DFT results

Interstitial H (charge 0; spin moment 1 μB; 2.4 Å into the amorphous GeO2 from the interface; nearest its centre are H at 0.0 Å, O at 1.0 Å and O at 2.2 Å) in a stack of Ge(001) with an overlayer of GeO2 was studied in PBEsol on HSE06 geometries (remark: atoms' shifts narrowly missed their lab check; one small model of the interface; the H stays a proton, with its electrons on the stack's own atoms), where its defect-induced O 1s core-level binding energy shift (initial-state approximation, single atom at 3.1 Å from the defect centre, highest-valued of 3 groups there) equals 0.18 eV, its defect-induced Ge 2p BE shift in the initial-state approximation (one atom, 3.2 Å from the defect center) equals 0.10 eV, its defect-induced O 1s BE shift in the initial-state approximation (one atom, 3.4 Å from the defect center) equals -0.14 eV, its defect-induced Ge 2p BE shift in the initial-state approximation (one atom, 3.4 Å from the defect center) equals 0.17 eV, its defect-induced O 1s BE shift in the initial-state approximation (one atom, 3.6 Å from the defect center) equals 0.08 eV and its defect-induced ΔE_B(Ge 2p) (initial state, one atom 3.7 Å from the defect center, lower of 2 distinct values there) equals -0.04 eV. Within PBEsol on HSE06 geometries, an O vacancy (charge +2; 0.4 Å into the amorphous Al2O3 from the interface; nearest its centre are O at 1.8 Å, Zn at 1.9 Å and Al at 2.4 Å) in a stack of amorphous Al2O3 film on amorphous In3GaZn2O8 (remark: atoms' shifts narrowly missed their lab check; one small model of the interface; includes a wider rearrangement of the stack) is found to have a defect-induced O 1s BE shift in the initial-state approximation (one atom, 1.8 Å from the defect center) of 0.21 eV, a defect-induced Zn 2p BE shift in the initial-state approximation (one atom, 1.9 Å from the defect center) of 0.42 eV, a defect-induced Al 2p BE shift in the initial-state approximation (one atom, 2.4 Å from the defect center) of 0.47 eV, a defect-induced O 1s BE shift in the initial-state approximation (one atom, 2.5 Å from the defect center) of 0.52 eV, a defect-induced Zn 2p BE shift in the initial-state approximation (one atom, 2.6 Å from the defect center) of 0.18 eV and a defect-induced ΔE_B(O 1s) (initial state, one atom 2.7 Å from the defect center, lower of 2 distinct values there) of 0.28 eV.